## aqueous [Hf(C8H4O4)(OH)2(H2O)3], pentagonal bipyramidal, singlet, ligand bound by 2 carboxyl O; ligand, in any protonation state: phthalate
ωB97M-V/SMD//B3LYP-D4 with 12 explicit outer waters results
net IAO charge on the outer-sphere waters: 0.02 e

## organosilicate glass (SiCOH) with CH3/Si = 1 (Si22C22O33H66 model), one NO molecule, at the limiting aperture of a single model cell, centered 2.22 Å from the closest atom of the undeformed glass, with a nearest contact of 2.39 Å from diffusant O to network H
transition-state theory on r2SCAN+rVV10 results
remark: not checked against measurements; the glass is a bond-switching model; the search can miss sites where the gas takes an electron or reacts; the gas only turns or shifts at the saddle; the barrier is only a lower bound for its path; a lower path may be missing; uncertain by an order of magnitude or more; a real film may be far more permeable
log_10 of the 25 °C dilute-gas permeability through that cell, expressed in mol s⁻¹ m⁻¹ Pa⁻¹: -16.9
log_10 of the 200 °C dilute-gas permeability through that cell, expressed in mol s⁻¹ m⁻¹ Pa⁻¹: -16.1
log_10 of the 400 °C dilute-gas permeability through that cell, expressed in mol s⁻¹ m⁻¹ Pa⁻¹: -15.6